{"compound": "SbSe₂", "space_group": "R3̄m", "system": "two-dimensional structure, 1-layer", "method": "PET-OMat-S (machine-learned potential)", "remark": "doubtful: it includes the strain energy of another functional's geometry", "ΔEf [eV atom⁻¹]": -0.1}
{"compound": "wurtzite zinc telluride", "system": "Ta_Zn defect, 1/18 substitution", "method": "optB86b-vdW", "remark": "doubtful: it includes the strain energy of another functional's geometry", "energy of substitution [eV]": 3.6}
{"compound": "Hf₂S₃Te", "space_group": "C2/m", "system": "two-dimensional structure, 2L", "method": "rev-vdW-DF2", "ionization potential (IP) [eV]": 5.1}
{"compound": "aluminum titanium oxide (Al₄TiO₈)", "space_group": "C2/m", "system": "Zn_Al defect (4-fold site), 1/12 substitution", "method": "r2SCAN+rVV10", "net spin magnetic moment per cell [μB]": 1, "largest local magnetic moment (spin contribution) [μB]": 0.205}
{"compound": "intermetallic LuPtSn", "space_group": "P6̄2m", "method": "HISS", "D(E) averaged from about 0.2 eV below to about 0.2 eV above EF [states/eV per atom]": 0.243}
{"compound": "intermetallic Sr₂Ag₄In₃Al", "space_group": "P4̄m2", "system": "Agᵢ⁰ defect, 30-atom simulation cell", "method": "DFT-r2SCAN", "D(E) averaged from about 0.4 eV below to about 0.4 eV above EF [states/eV per atom]": 0.443}
{"compound": "lanthanum palladium gold arsenide (La₂Pd₃AuAs₄)", "space_group": "C222", "system": "Y_La defect, 1/6 substitution", "method": "DFT-HSE06", "D(E) averaged from about 0.4 eV below to about 0.4 eV above EF [states/eV per atom]": 0.287}
{"compound": "strontium calcium palladium phosphide (SrCa₃Pd₄P₄)", "space_group": "Pmm2", "method": "DFT-PBEsol", "bulk modulus B0 [GPa]": 86}
{"compound": "intermetallic NiCu₆Zn", "space_group": "P4/mmm", "system": "Li_Cu defect (site 1 of 2), 1/24 substitution", "method": "DFT-PBEsol", "D(E) averaged from about 0.4 eV below to about 0.4 eV above EF [states/eV per atom]": 0.364}
{"compound": "hexagonal YH3O3", "space_group": "P63/m", "system": "Sr substituting for Y, 1 in 4", "method": "mBJ", "calculated largest gap near EF [eV]": 6.332, "calculated gap between the highest occupied and lowest unoccupied levels [eV]": 0.000}
{"compound": "hafnium zirconium tungsten phosphide (Hf₃Zr₁₃W₂P₁₈)", "space_group": "P1", "system": "middle impurity pair", "method": "DFT-HSE06", "remark": "doubtful: it includes the strain energy of another functional's geometry", "energy of the pair relative to the two isolated defects [eV]": -0.525}
{"compound": "(001) intermetallic Pt₂Au₂Cu₃ surface", "space_group": "P1̄", "system": "slab thickness = 12.3 Å", "method": "vdW-DF3-opt1", "remark": "doubtful: it includes the strain energy of another functional's geometry", "specific surface energy [J m-2]": 1.8}